{"formula": "Ca2MgTe3", "sg": "Cmcm", "xc": "optB88-vdW", "remark": "doubtful: it includes the strain energy of another functional's geometry", "enthalpy of mixing ΔH_mix from the P63mc end members MgTe and CaTe [meV per atom]": 36.25}